Relaxed structures from a DFT study of Sc on Si's site at the Si core of the basal 90° Shockley partial in SiC (P63mc)

They can include metastable forms and reference structures, such as a clean host or a free molecule. Learned potentials proposed many of the starting structures, and made any amorphous part.

The defect in the dipole's cell (C448ScSi447, charge +2, net moment 1 μB), relaxed in r2SCAN:
896
Lattice="19.5527 -20.1928 -1.5565 17.7566 20.1928 1.5522 0 0 12.3107" pbc="T T T"
Si 8.978 -2.385 -0.186
C 8.893 -5.5 -0.064
C 17.56 -17.97 -0.003
Si 19.359 -17.343 -0.002
C 19.442 -15.451 -0.005
Si 15.93 -14.799 -0.004
Si 21.235 -14.825 -0.008
C 15.963 -12.911 -0.007
C 21.278 -12.921 -0.012
Si 14.201 -12.278 -0.01
Si 19.507 -12.29 -0.011
Si 24.85 -12.313 -0.02
C 14.203 -10.406 -0.012
C 19.52 -10.396 -0.012
C 24.866 -10.397 -0.016
Si 12.429 -9.79 -0.015
Si 17.742 -9.769 -0.012
Si 23.086 -9.756 -0.014
Si 28.435 -9.771 -0.018
C 12.415 -7.917 -0.02
C 17.726 -7.874 -0.013
C 23.085 -7.838 -0.013
C 28.449 -7.838 -0.012
Si 8.886 -7.347 -0.037
Si 14.174 -7.284 -0.014
Si 19.495 -7.242 -0.013
Si 24.869 -7.198 -0.014
Si 30.249 -7.234 -0.008
C 14.136 -5.407 -0.011
C 19.448 -5.348 -0.014
C 24.851 -5.272 -0.014
C 30.285 -5.327 -0.002
Si 10.649 -4.886 -0.02
Si 5.412 -4.807 -0.02
Si 15.88 -4.75 -0.01
Si 21.211 -4.707 -0.017
Si 32.104 -4.718 0
Si 26.645 -4.609 0.014
C 10.657 -3.055 -0.01
C 5.492 -2.922 -0.017
C 15.782 -2.858 -0.005
C 21.103 -2.805 -0.025
C 32.198 -2.814 0.008
Si 13.993 -2.256 0
Si 3.792 -2.236 0.014
Si 19.272 -2.198 -0.014
Si 30.43 -2.16 0.009
Si 24.692 -2.123 -0.017
C 13.79 -0.368 0.023
C 19.064 -0.311 -0.012
C 30.681 -0.266 0.004
C 35.991 -0.308 0.009
C 26.623 -2.634 0.052
C 4.052 -0.344 0.076
Si 5.931 0.245 0.126
Si 11.992 0.227 0.069
Si 27.295 0.526 0.347
Si 9.406 0.204 1.201
C 8.075 -3.024 1.362
Si 25.131 0.542 1.372
C 8.965 2.094 1.413
C 20.22 -17.98 1.541
Si 22.033 -17.362 1.541
C 22.111 -15.466 1.532
C 16.795 -15.436 1.535
Si 23.914 -14.852 1.523
Si 18.577 -14.809 1.533
C 13.319 -12.887 1.531
C 18.617 -12.914 1.53
C 23.949 -12.939 1.521
Si 16.852 -12.284 1.529
Si 22.175 -12.297 1.526
C 11.548 -10.409 1.525
C 16.858 -10.401 1.527
C 22.191 -10.393 1.525
C 27.54 -10.413 1.521
Si 9.773 -9.799 1.521
Si 15.084 -9.778 1.527
Si 20.409 -9.763 1.527
Si 25.762 -9.759 1.523
C 9.767 -7.938 1.509
C 15.067 -7.895 1.524
C 20.398 -7.86 1.526
C 25.768 -7.831 1.525
Si 11.533 -7.323 1.524
Si 16.828 -7.259 1.527
Si 22.174 -7.226 1.525
Si 27.555 -7.196 1.528
C 6.259 -5.45 1.516
C 11.514 -5.463 1.528
C 16.781 -5.372 1.528
C 22.133 -5.324 1.523
C 27.567 -5.266 1.536
Si 8.033 -4.872 1.456
Si 13.247 -4.788 1.527
Si 18.534 -4.728 1.526
Si 23.908 -4.676 1.521
Si 29.399 -4.678 1.537
C 2.89 -2.868 1.545
C 13.174 -2.897 1.539
C 18.424 -2.832 1.526
C 23.808 -2.77 1.509
C 29.469 -2.775 1.549
Si 6.375 -2.355 1.527
Si 11.4 -2.311 1.524
Si 16.615 -2.218 1.536
Si 21.955 -2.178 1.518
Si 33.134 -2.191 1.548
C 21.702 -0.293 1.519
C 33.347 -0.294 1.541
Si 19.889 0.334 1.531
Si 35.159 0.333 1.548
C 14.382 2.176 1.546
C 19.72 2.224 1.534
C 24.913 2.385 1.531
Si 5.176 2.796 1.547
Si 10.75 2.754 1.514
Si 16.149 2.822 1.54
Si 21.451 2.882 1.535
C 5.242 4.697 1.537
C 10.685 4.657 1.529
C 16.065 4.711 1.537
C 21.388 4.76 1.537
Si 7.051 5.305 1.508
Si 12.466 5.311 1.537
Si 17.831 5.359 1.537
Si 23.131 5.431 1.547
Si 28.418 5.464 1.549
C 7.074 7.228 1.526
C 12.442 7.221 1.539
C 17.796 7.252 1.539
C 23.112 7.299 1.542
C 28.421 7.323 1.544
Si 10.653 7.846 1.537
Si 16.01 7.868 1.54
Si 21.335 7.901 1.54
Si 26.648 7.927 1.543
C 10.659 9.764 1.542
C 16.008 9.762 1.543
C 21.327 9.774 1.54
C 26.643 9.783 1.535
Si 14.231 10.394 1.544
Si 19.556 10.402 1.542
Si 24.867 10.394 1.537
C 14.256 12.301 1.549
C 19.573 12.29 1.545
C 24.868 12.258 1.534
Si 16.045 12.925 1.549
Si 21.349 12.905 1.542
C 21.392 14.785 1.545
Si 27.687 -2.092 1.608
C 11.158 -0.422 1.591
C 1.338 -0.317 1.559
C 16.399 -0.332 1.552
Si 3.149 0.303 1.573
Si 14.571 0.283 1.579
Si 29.948 0.386 1.566
C 3.344 2.195 1.556
C 30.073 2.278 1.568
Si 31.848 2.891 1.553
Si 26.65 3.02 1.576
C 31.909 4.772 1.551
C 26.653 4.862 1.568
C 16.101 14.82 1.555
Si 17.897 15.449 1.554
C 18.006 17.346 1.562
Si 16.258 17.988 1.563
C 6.744 -0.52 1.761
C 28.188 -0.235 1.784
C 8.277 -0.525 2.473
Si 8.811 -2.355 2.906
Si 8.886 -7.334 3.044
C 8.882 -5.476 3.019
Si 10.622 -4.83 3.048
Si 24.701 -2.122 3.027
C 24.424 -0.232 2.961
Si 22.558 0.372 3.029
Si 7.938 2.717 2.972
C 7.949 4.64 3.026
C 17.563 -17.968 3.079
Si 19.36 -17.341 3.079
C 19.442 -15.449 3.073
Si 15.942 -14.785 3.075
Si 21.234 -14.823 3.07
C 15.969 -12.903 3.071
C 21.277 -12.92 3.066
Si 14.204 -12.278 3.071
Si 19.507 -12.289 3.069
Si 24.852 -12.315 3.058
C 14.205 -10.407 3.067
C 19.519 -10.396 3.067
C 24.867 -10.4 3.062
Si 12.432 -9.793 3.064
Si 17.741 -9.769 3.067
Si 23.085 -9.759 3.064
Si 28.435 -9.77 3.062
C 12.421 -7.927 3.059
C 17.724 -7.875 3.066
C 23.082 -7.844 3.064
C 28.447 -7.836 3.069
Si 14.177 -7.285 3.062
Si 19.493 -7.244 3.066
Si 24.864 -7.205 3.063
Si 30.243 -7.223 3.077
C 14.14 -5.408 3.062
C 19.445 -5.351 3.065
C 24.842 -5.287 3.06
C 30.272 -5.301 3.089
Si 5.412 -4.813 3.066
Si 15.88 -4.748 3.067
Si 21.208 -4.71 3.062
Si 32.099 -4.712 3.081
Si 26.633 -4.632 3.064
C 5.497 -2.936 3.075
C 10.579 -2.936 3.055
C 15.78 -2.854 3.073
C 21.098 -2.813 3.057
C 32.187 -2.808 3.094
C 26.588 -2.691 3.061
Si 3.786 -2.245 3.085
Si 13.984 -2.249 3.082
Si 19.272 -2.201 3.065
Si 30.417 -2.142 3.094
C 13.705 -0.368 3.136
C 3.967 -0.348 3.117
C 19.058 -0.315 3.064
C 30.782 -0.258 3.085
C 36.001 -0.306 3.092
Si 5.763 0.241 3.15
Si 0.504 0.321 3.104
Si 17.248 0.312 3.08
Si 32.572 0.366 3.093
C 6.062 2.132 3.07
C 11.661 2.118 3.085
C 17.069 2.204 3.076
C 22.35 2.254 3.065
C 32.695 2.251 3.093
C 27.514 2.394 3.132
Si 13.45 2.78 3.086
Si 18.815 2.849 3.071
Si 24.059 2.947 3.077
Si 34.48 2.87 3.089
Si 29.276 3.003 3.089
C 13.375 4.678 3.078
C 18.736 4.733 3.074
C 24.022 4.812 3.085
C 29.289 4.846 3.088
Si 9.755 5.274 3.064
Si 15.153 5.333 3.078
Si 20.488 5.386 3.074
Si 31.063 5.436 3.086
Si 25.77 5.469 3.095
C 9.755 7.203 3.074
C 15.121 7.235 3.079
C 20.459 7.27 3.077
C 25.763 7.326 3.085
Si 7.975 7.857 3.068
Si 13.332 7.853 3.08
Si 18.678 7.884 3.077
Si 23.988 7.923 3.08
Si 29.307 7.924 3.083
C 13.335 9.759 3.083
C 18.672 9.768 3.08
C 23.982 9.782 3.076
Si 11.557 10.404 3.084
Si 16.898 10.398 3.082
Si 22.209 10.402 3.078
C 11.578 12.325 3.091
C 16.922 12.295 3.086
C 22.218 12.278 3.08
Si 13.375 12.935 3.09
Si 18.702 12.92 3.085
Si 23.992 12.876 3.073
C 13.425 14.837 3.097
C 18.757 14.809 3.09
Si 20.543 15.431 3.087
Si 15.234 15.458 3.096
C 15.338 17.358 3.104
Si 18.914 17.979 3.101
Si 11.821 0.218 3.186
Si 27.802 0.601 3.361
Si 8.339 0.214 4.294
C 8.06 -3.004 4.496
Si 25.116 0.421 4.538
C 8.793 2.081 4.503
C 20.215 -17.979 4.619
Si 22.028 -17.359 4.618
C 22.109 -15.464 4.608
C 16.792 -15.439 4.614
Si 23.912 -14.851 4.599
Si 18.575 -14.811 4.614
C 13.316 -12.894 4.61
C 18.616 -12.915 4.609
C 23.948 -12.938 4.598
Si 16.851 -12.285 4.611
Si 22.174 -12.297 4.604
C 11.548 -10.411 4.603
C 16.858 -10.401 4.608
C 22.191 -10.394 4.604
C 27.539 -10.412 4.598
Si 9.774 -9.802 4.597
Si 15.083 -9.778 4.607
Si 20.409 -9.763 4.606
Si 25.761 -9.76 4.601
C 9.768 -7.941 4.583
C 15.066 -7.894 4.604
C 20.398 -7.86 4.605
C 25.765 -7.831 4.603
Si 11.532 -7.321 4.589
Si 16.828 -7.259 4.605
Si 22.174 -7.226 4.603
Si 27.551 -7.193 4.607
C 6.26 -5.457 4.598
C 11.513 -5.458 4.581
C 16.781 -5.372 4.606
C 22.136 -5.322 4.601
C 27.545 -5.256 4.614
Si 8.024 -4.864 4.556
Si 13.253 -4.799 4.601
Si 18.534 -4.728 4.605
Si 23.912 -4.674 4.596
Si 29.351 -4.629 4.614
C 2.893 -2.862 4.626
C 13.188 -2.919 4.61
C 18.426 -2.833 4.606
C 23.825 -2.761 4.584
C 29.349 -2.642 4.621
Si 11.419 -2.365 4.624
Si 6.379 -2.296 4.611
Si 16.618 -2.219 4.612
Si 21.962 -2.174 4.59
Si 33.141 -2.187 4.624
Si 27.411 -2.087 4.645
C 16.415 -0.333 4.619
C 21.713 -0.29 4.564
C 33.366 -0.291 4.633
Si 14.597 0.285 4.637
Si 19.896 0.333 4.591
Si 35.166 0.335 4.634
Si 30.064 0.539 4.577
C 3.358 2.19 4.641
C 14.398 2.178 4.62
C 19.718 2.223 4.606
C 24.949 2.305 4.606
C 30.113 2.375 4.634
Si 10.68 2.681 4.598
Si 5.196 2.782 4.631
Si 16.157 2.825 4.615
Si 21.45 2.879 4.599
Si 31.89 2.935 4.633
C 10.652 4.616 4.609
C 5.248 4.687 4.617
C 16.07 4.712 4.615
C 21.387 4.759 4.609
C 31.924 4.8 4.627
C 26.649 4.856 4.634
Si 7.058 5.291 4.588
Si 12.448 5.291 4.614
Si 17.833 5.36 4.613
Si 23.127 5.436 4.61
Si 28.418 5.46 4.632
C 7.076 7.22 4.604
C 12.434 7.21 4.616
C 17.798 7.253 4.616
C 23.109 7.303 4.615
C 28.421 7.321 4.623
Si 10.65 7.846 4.614
Si 16.011 7.869 4.617
Si 21.333 7.903 4.615
Si 26.648 7.93 4.621
C 10.658 9.764 4.619
C 16.009 9.762 4.62
C 21.326 9.775 4.617
C 26.643 9.784 4.612
Si 14.232 10.396 4.622
Si 19.555 10.402 4.619
Si 24.868 10.397 4.614
C 14.258 12.302 4.627
C 19.573 12.29 4.623
C 24.869 12.263 4.611
Si 16.046 12.925 4.627
Si 21.348 12.905 4.62
C 16.103 14.82 4.632
C 21.391 14.784 4.623
Si 17.899 15.45 4.631
C 18.009 17.348 4.64
Si 16.263 17.989 4.642
C 6.593 -0.401 4.691
C 1.351 -0.316 4.655
C 26.91 -0.225 4.717
Si 3.175 0.299 4.675
Si 26.652 3.014 4.651
C 11.028 -0.535 4.834
C 9.486 -0.554 5.512
Si 8.978 -2.385 5.97
Si 21.234 -14.826 6.149
C 15.961 -12.913 6.148
C 21.277 -12.922 6.145
Si 14.199 -12.281 6.15
Si 19.506 -12.291 6.148
Si 24.85 -12.313 6.136
C 14.202 -10.408 6.145
C 19.52 -10.397 6.146
C 24.866 -10.398 6.14
Si 12.429 -9.791 6.142
Si 17.742 -9.77 6.146
Si 23.084 -9.758 6.142
Si 28.434 -9.77 6.139
C 12.415 -7.918 6.136
C 17.726 -7.875 6.145
C 23.081 -7.844 6.142
C 28.447 -7.835 6.144
Si 8.886 -7.348 6.119
Si 14.174 -7.284 6.143
Si 19.495 -7.243 6.144
Si 24.862 -7.205 6.142
Si 30.244 -7.225 6.138
C 8.893 -5.501 6.092
C 14.136 -5.407 6.145
C 19.448 -5.349 6.144
C 24.837 -5.286 6.144
C 30.273 -5.306 6.135
Si 10.649 -4.886 6.135
Si 5.412 -4.807 6.135
Si 15.88 -4.75 6.146
Si 21.213 -4.707 6.14
Si 32.096 -4.707 6.148
C 10.657 -3.056 6.145
C 5.492 -2.922 6.139
C 21.108 -2.805 6.138
C 32.178 -2.8 6.147
Si 19.276 -2.199 6.144
Si 24.672 -2.131 6.144
Si 30.403 -2.13 6.145
C 19.073 -0.312 6.144
C 24.275 -0.256 6.059
C 30.69 -0.234 6.133
Si 22.497 0.369 6.101
C 11.688 2.119 6.14
C 22.34 2.257 6.133
Si 7.949 2.721 6.091
Si 13.463 2.792 6.15
Si 18.817 2.847 6.147
Si 24.043 2.972 6.118
C 7.953 4.643 6.126
C 24.017 4.826 6.14
Si 9.755 5.277 6.143
Si 20.49 5.385 6.149
Si 7.975 7.857 6.146
C 17.553 -17.972 6.16
Si 19.354 -17.345 6.159
C 19.44 -15.453 6.153
Si 15.925 -14.802 6.153
Si 26.627 -4.64 6.165
C 15.782 -2.858 6.151
C 26.573 -2.708 6.202
Si 13.993 -2.256 6.155
Si 3.792 -2.236 6.17
C 13.79 -0.368 6.179
C 4.051 -0.344 6.233
C 35.99 -0.306 6.177
Si 11.992 0.227 6.224
Si 0.489 0.322 6.184
Si 17.244 0.312 6.16
Si 32.527 0.368 6.158
C 6.093 2.141 6.186
C 17.068 2.203 6.156
C 32.685 2.25 6.172
C 27.488 2.385 6.189
Si 34.474 2.868 6.172
Si 29.253 2.962 6.188
C 13.38 4.685 6.153
C 18.737 4.732 6.152
C 29.281 4.821 6.17
Si 15.156 5.337 6.153
Si 31.054 5.425 6.169
Si 25.77 5.472 6.165
C 9.756 7.205 6.151
C 15.123 7.237 6.155
C 20.46 7.269 6.154
C 25.762 7.329 6.159
Si 13.332 7.853 6.154
Si 18.678 7.883 6.155
Si 23.988 7.923 6.154
Si 29.307 7.923 6.162
C 13.335 9.758 6.158
C 18.672 9.768 6.158
C 23.982 9.782 6.153
Si 11.558 10.402 6.158
Si 16.899 10.398 6.16
Si 22.209 10.401 6.156
C 11.58 12.32 6.163
C 16.922 12.296 6.165
C 22.218 12.277 6.158
Si 13.376 12.936 6.166
Si 18.703 12.92 6.163
Si 23.993 12.873 6.152
C 13.427 14.838 6.171
C 18.758 14.81 6.168
Si 20.543 15.434 6.166
Si 15.235 15.458 6.171
C 15.342 17.358 6.178
Si 18.916 17.98 6.183
Si 5.931 0.245 6.281
Si 27.248 0.569 6.373
Si 9.406 0.204 7.356
C 8.075 -3.025 7.517
C 28.217 -0.337 7.543
Si 25.015 0.594 7.498
Si 8.033 -4.873 7.612
Si 27.714 -2.137 7.65
C 8.965 2.094 7.568
C 20.217 -17.983 7.698
Si 22.031 -17.363 7.698
C 22.11 -15.467 7.689
C 16.782 -15.446 7.691
Si 23.913 -14.853 7.679
Si 18.568 -14.815 7.69
C 13.315 -12.901 7.688
C 18.613 -12.918 7.686
C 23.949 -12.939 7.677
Si 16.847 -12.29 7.687
Si 22.174 -12.297 7.683
C 11.548 -10.414 7.682
C 16.857 -10.405 7.684
C 22.192 -10.392 7.683
C 27.54 -10.412 7.676
Si 9.773 -9.803 7.677
Si 15.083 -9.78 7.683
Si 20.41 -9.763 7.684
Si 25.762 -9.759 7.679
C 9.768 -7.94 7.665
C 15.067 -7.897 7.68
C 20.4 -7.859 7.683
C 25.768 -7.829 7.681
Si 11.533 -7.324 7.68
Si 16.828 -7.259 7.683
Si 22.176 -7.224 7.681
Si 27.555 -7.195 7.689
C 6.26 -5.451 7.672
C 11.514 -5.464 7.683
C 16.781 -5.372 7.684
C 22.138 -5.32 7.682
C 27.569 -5.259 7.696
Si 13.247 -4.788 7.683
Si 18.534 -4.727 7.682
Si 23.913 -4.671 7.683
Si 29.408 -4.69 7.692
C 2.889 -2.869 7.701
C 13.173 -2.898 7.694
C 18.424 -2.832 7.682
C 23.819 -2.757 7.689
C 29.488 -2.798 7.696
Si 6.375 -2.355 7.683
Si 11.4 -2.311 7.679
Si 16.615 -2.218 7.691
Si 21.96 -2.176 7.681
Si 33.12 -2.189 7.698
C 11.158 -0.422 7.746
C 1.338 -0.317 7.718
C 16.4 -0.332 7.707
C 21.729 -0.286 7.67
C 33.309 -0.291 7.715
Si 3.148 0.303 7.73
Si 14.571 0.284 7.734
Si 19.894 0.338 7.684
Si 35.137 0.332 7.714
Si 29.895 0.394 7.707
C 3.344 2.194 7.713
C 14.383 2.176 7.702
C 19.723 2.225 7.686
C 30.056 2.273 7.713
C 24.887 2.42 7.672
Si 5.176 2.796 7.703
Si 10.75 2.754 7.669
Si 16.15 2.822 7.695
Si 21.451 2.887 7.671
Si 31.832 2.886 7.713
Si 26.649 3.028 7.736
C 5.242 4.697 7.693
C 10.685 4.657 7.685
C 16.066 4.711 7.693
C 21.39 4.762 7.687
C 31.904 4.768 7.705
C 26.645 4.872 7.703
Si 7.051 5.305 7.664
Si 12.466 5.311 7.692
Si 17.832 5.359 7.691
Si 23.133 5.433 7.687
Si 28.417 5.455 7.712
C 7.074 7.228 7.681
C 12.442 7.221 7.694
C 17.797 7.252 7.694
C 23.114 7.3 7.693
C 28.422 7.318 7.701
Si 10.652 7.846 7.691
Si 16.01 7.868 7.695
Si 21.335 7.901 7.693
Si 26.649 7.925 7.699
C 10.658 9.764 7.695
C 16.008 9.762 7.698
C 21.328 9.774 7.695
C 26.644 9.782 7.691
Si 14.231 10.394 7.699
Si 19.557 10.402 7.697
Si 24.868 10.393 7.692
C 14.257 12.301 7.703
C 19.574 12.29 7.701
C 24.868 12.257 7.689
Si 16.045 12.925 7.704
Si 21.349 12.905 7.698
C 16.102 14.82 7.709
C 21.392 14.785 7.701
Si 17.897 15.449 7.709
C 18.005 17.347 7.718
Si 16.258 17.99 7.719
C 6.745 -0.52 7.916
C 8.278 -0.525 8.628
Si 8.811 -2.355 9.061
Si 7.938 2.717 9.127
C 17.551 -17.973 9.232
Si 19.35 -17.345 9.232
C 19.438 -15.453 9.228
Si 15.92 -14.807 9.23
Si 21.231 -14.825 9.225
C 15.96 -12.917 9.226
C 21.275 -12.921 9.222
Si 14.199 -12.285 9.225
Si 19.504 -12.291 9.224
Si 24.852 -12.315 9.213
C 14.204 -10.412 9.222
C 19.52 -10.397 9.222
C 24.868 -10.398 9.218
Si 12.431 -9.796 9.219
Si 17.741 -9.771 9.223
Si 23.088 -9.755 9.22
Si 28.435 -9.771 9.218
C 12.421 -7.928 9.214
C 17.725 -7.876 9.222
C 23.089 -7.835 9.22
C 28.448 -7.838 9.225
Si 8.885 -7.335 9.199
Si 14.176 -7.285 9.217
Si 19.494 -7.243 9.221
Si 24.874 -7.194 9.219
Si 30.249 -7.236 9.227
C 8.882 -5.477 9.174
C 14.139 -5.408 9.217
C 19.447 -5.349 9.221
C 24.863 -5.261 9.219
C 30.285 -5.331 9.235
Si 5.412 -4.813 9.221
Si 10.622 -4.83 9.203
Si 15.879 -4.748 9.222
Si 21.21 -4.707 9.219
Si 32.102 -4.717 9.233
Si 26.664 -4.601 9.232
C 5.497 -2.937 9.23
C 10.579 -2.936 9.21
C 15.778 -2.854 9.228
C 21.099 -2.808 9.215
C 32.191 -2.812 9.241
C 26.669 -2.576 9.244
Si 3.786 -2.246 9.24
Si 13.983 -2.249 9.237
Si 19.27 -2.199 9.221
Si 30.42 -2.161 9.248
Si 24.737 -2.127 9.206
C 19.06 -0.312 9.217
C 35.99 -0.308 9.249
C 24.505 -0.201 9.15
Sc 27.018 0.242 9.185
Si 17.247 0.313 9.233
Si 22.508 0.408 9.195
C 6.063 2.131 9.225
C 11.662 2.118 9.24
C 17.071 2.205 9.231
C 22.34 2.272 9.221
C 27.462 2.378 9.243
Si 13.45 2.78 9.242
Si 18.817 2.851 9.225
Si 29.203 2.927 9.249
Si 34.452 2.858 9.249
Si 24.036 2.99 9.213
C 7.949 4.64 9.181
C 13.375 4.678 9.233
C 18.738 4.734 9.228
C 24.018 4.834 9.238
C 29.279 4.806 9.244
Si 9.755 5.274 9.219
Si 15.153 5.333 9.233
Si 20.491 5.387 9.228
Si 31.044 5.413 9.245
C 9.755 7.203 9.229
C 15.122 7.235 9.234
C 20.461 7.27 9.231
C 25.765 7.321 9.242
Si 7.975 7.857 9.224
Si 13.332 7.853 9.235
Si 18.679 7.884 9.232
Si 23.99 7.919 9.235
Si 29.306 7.917 9.24
C 13.335 9.759 9.237
C 18.672 9.768 9.235
C 23.983 9.779 9.232
Si 11.557 10.404 9.234
Si 16.899 10.398 9.237
Si 22.21 10.4 9.234
C 11.577 12.325 9.237
C 16.922 12.296 9.242
C 22.219 12.277 9.235
Si 13.374 12.937 9.241
Si 18.702 12.92 9.241
Si 23.993 12.875 9.228
C 13.421 14.84 9.244
C 18.757 14.809 9.245
Si 20.542 15.431 9.242
Si 15.23 15.46 9.247
C 13.705 -0.368 9.291
C 3.969 -0.348 9.272
C 30.637 -0.264 9.276
Si 5.764 0.241 9.305
Si 11.821 0.218 9.341
Si 0.497 0.319 9.26
Si 32.468 0.35 9.265
C 32.658 2.235 9.252
Si 25.779 5.462 9.252
C 15.33 17.362 9.253
Si 18.913 17.979 9.257
Si 8.339 0.213 10.45
C 9.768 -7.942 10.738
Si 11.532 -7.321 10.743
C 11.512 -5.458 10.736
Si 8.024 -4.864 10.711
C 8.06 -3.004 10.651
C 23.839 -2.749 10.739
Si 21.962 -2.172 10.746
C 21.708 -0.282 10.725
Si 19.883 0.337 10.749
C 8.793 2.081 10.658
Si 7.059 5.291 10.743
C 20.215 -17.98 10.77
Si 22.028 -17.36 10.771
C 22.109 -15.465 10.762
C 16.785 -15.445 10.768
Si 23.912 -14.851 10.754
Si 18.57 -14.814 10.766
C 13.315 -12.899 10.766
C 18.614 -12.918 10.763
C 23.948 -12.938 10.752
Si 16.848 -12.289 10.763
Si 22.174 -12.296 10.758
C 11.548 -10.413 10.757
C 16.857 -10.404 10.761
C 22.192 -10.391 10.758
C 27.539 -10.413 10.753
Si 9.774 -9.803 10.751
Si 15.083 -9.779 10.76
Si 20.41 -9.762 10.76
Si 25.763 -9.758 10.756
C 15.066 -7.894 10.758
C 20.401 -7.857 10.759
C 25.769 -7.827 10.759
Si 16.827 -7.259 10.76
Si 22.179 -7.221 10.758
Si 27.554 -7.189 10.763
C 6.26 -5.457 10.753
C 16.78 -5.372 10.761
C 22.143 -5.316 10.756
C 27.563 -5.242 10.775
Si 13.253 -4.799 10.756
Si 18.533 -4.727 10.76
Si 23.92 -4.666 10.754
Si 29.397 -4.674 10.773
C 2.892 -2.863 10.78
C 13.188 -2.919 10.765
C 18.423 -2.832 10.76
C 29.455 -2.766 10.786
Si 11.419 -2.365 10.779
Si 6.379 -2.296 10.766
Si 16.616 -2.218 10.766
Si 33.135 -2.192 10.779
C 6.594 -0.401 10.846
C 1.351 -0.318 10.807
C 16.413 -0.332 10.772
C 33.332 -0.297 10.783
Si 3.175 0.298 10.829
Si 14.596 0.286 10.791
Si 35.14 0.33 10.784
Si 29.771 0.406 10.82
Si 24.844 0.57 10.776
C 3.358 2.189 10.795
C 14.398 2.178 10.774
C 19.718 2.226 10.764
C 30.027 2.275 10.797
C 24.899 2.372 10.775
Si 10.68 2.681 10.753
Si 5.196 2.781 10.786
Si 16.157 2.825 10.77
Si 21.445 2.89 10.767
Si 31.814 2.879 10.788
Si 26.676 2.963 10.792
C 10.652 4.616 10.764
C 5.249 4.687 10.773
C 16.07 4.713 10.77
C 21.387 4.764 10.768
C 26.646 4.829 10.798
C 31.898 4.763 10.784
Si 12.449 5.291 10.769
Si 17.834 5.361 10.769
Si 23.128 5.441 10.774
Si 28.416 5.438 10.784
C 7.077 7.22 10.759
C 12.434 7.21 10.771
C 17.799 7.253 10.771
C 23.11 7.305 10.773
C 28.419 7.307 10.779
Si 10.651 7.846 10.768
Si 16.011 7.869 10.772
Si 21.334 7.903 10.772
Si 26.649 7.923 10.778
C 10.659 9.765 10.773
C 16.009 9.762 10.775
C 21.326 9.775 10.772
C 26.644 9.779 10.769
Si 14.232 10.396 10.776
Si 19.556 10.402 10.775
Si 24.869 10.394 10.77
C 14.256 12.303 10.779
C 19.573 12.29 10.778
C 24.869 12.261 10.766
Si 16.045 12.926 10.781
Si 21.348 12.904 10.776
C 16.101 14.821 10.785
C 21.391 14.783 10.779
Si 17.897 15.45 10.785
C 18.005 17.348 10.794
Si 16.256 17.989 10.795
Si 27.664 -2.081 10.873
C 11.028 -0.535 10.989
C 27.924 -0.243 11.089
C 9.486 -0.554 11.667
Si 7.949 2.721 12.246
C 24.252 -0.256 12.251
Si 0.49 0.321 12.333
Si 17.24 0.312 12.315
Si 32.496 0.35 12.313
Si 22.465 0.374 12.286
C 6.094 2.141 12.341
C 11.688 2.119 12.295
C 17.067 2.204 12.312
C 32.668 2.236 12.322
C 22.336 2.261 12.301
Si 13.463 2.792 12.305
Si 18.815 2.848 12.307
Si 29.237 2.945 12.342
Si 34.459 2.859 12.321
Si 24.035 2.987 12.328
C 7.953 4.643 12.281
C 13.38 4.685 12.308
C 18.737 4.732 12.308
C 24.014 4.832 12.312
C 29.279 4.812 12.33
Si 9.755 5.278 12.299
Si 15.156 5.336 12.308
Si 20.49 5.386 12.309
Si 31.049 5.416 12.322
Si 25.776 5.459 12.326
C 9.756 7.206 12.306
C 15.123 7.236 12.31
C 20.46 7.27 12.311
C 25.765 7.319 12.318
Si 7.976 7.857 12.301
Si 13.333 7.852 12.309
Si 18.678 7.884 12.311
Si 23.99 7.918 12.313
Si 29.306 7.919 12.314
C 13.336 9.757 12.313
C 18.672 9.768 12.313
C 23.983 9.779 12.309
Si 11.559 10.399 12.314
Si 16.898 10.398 12.315
Si 22.21 10.4 12.311
C 11.582 12.315 12.32
C 16.921 12.296 12.319
C 22.219 12.276 12.313
Si 13.376 12.933 12.321
Si 18.702 12.921 12.318
Si 23.993 12.873 12.307
C 13.428 14.835 12.327
C 18.756 14.81 12.323
Si 20.543 15.433 12.321
Si 15.234 15.457 12.327
C 15.339 17.357 12.334
Si 18.914 17.979 12.337
C 27.484 2.368 12.382
